Simulation summary

SrPd3 (Pm-3m); DFT-r2SCAN; volume: 18.6 Å³ per atom